Simulation summary

## Hf$_3$SiO$_8$ [P$\bar{4}$3m, #215]
HISS results
calculated maximum gap around the Fermi energy: 6.912 eV
calculated ε(lowest unoccupied) − ε(highest occupied): 6.912 eV

## Sc$_2$InAlN$_4$ [P4/mmm, #123], (110) slab, film 6.7 angstroms in thickness
PBEsol results
VBM depth below vacuum: 3.95 eV

## Ag$_4$Hg$_2$SiGeS$_6$Te$_2$ [Pm, #6]
PET-OMat-S+D3(BJ) (machine-learned potential) results
highest Gamma-point phonon wavenumber of the calculated cell: 503.6 cm-1
mixing energy relative to Ag$_2$HgGeS$_3$Te and Ag$_2$HgSiS$_3$Te in the Cm structure: 0.592 meV per atom

## Ti$_4$PtZn, (101) thin film, ~9 Å thick, outermost Ti replaced by Nb
HSE03 results
calculated bandgap: 0.00 eV

## La$_4$Pd$_4$Zn$_3$Sn [Pm, #6]
PET-MAD-S 1.6 (machine-learned potential) results
bulk modulus K: 66 GPa

## Ba$_2$LaNbO$_6$ [C2/m, #12], Lu replacing Ba (LuBa), 1 out of 6
HSE06 results
calculated ε(lowest unoccupied) − ε(highest occupied): 0.000 eV

## Hf$_3$Ru$_4$Al [R$\bar{3}$m, #166], W replacing Hf (WHf) (14-fold site), 1 out of 12
HSE06 results
electronic density of states near the Fermi level (within about 0.4 eV): 0.220 states/eV per atom

## C15 NbCr$_2$ [Fd$\bar{3}$m, #227], Pd replacing Cr (PdCr), 1 out of 16
OFR2 results
remark: doubtful: it includes the strain energy of another functional's geometry
substitution energy: 0.34 eV

## SrPt4P6 [C2/c], As substituting for P (site 3 of 3), 1 in 24
LDA results
remark: doubtful: it includes the strain energy of another functional's geometry
substitution energy: 0.47 eV

## Hf$_3$Pd$_4$Bi$_2$Sb$_2$ [Fmm2, #42], neutral Pd vacancy (VPd), simulation box of 33 atoms
M06-SX results
calculated ε(lowest unoccupied) − ε(highest occupied): 0.169 eV

## hexagonal TiB$_2$, La replacing Ti (LaTi), 1 out of 8
AM05 results
electronic density of states near the Fermi level (within about 0.4 eV): 0.174 states/eV per atom

## CsCl-type BeTi, neutral Ti-on-Be antisite defect (TiBe), simulation box of 64 atoms
r2SCAN+D3(BJ)-ATM results
remark: doubtful: the moment doesn't fit the electron count, so bands are partly filled on this k-mesh
total spin magnetic moment of the cell: 3.329 μ_B
largest local spin magnetic moment μ$_{spin}$: 1.361 μ_B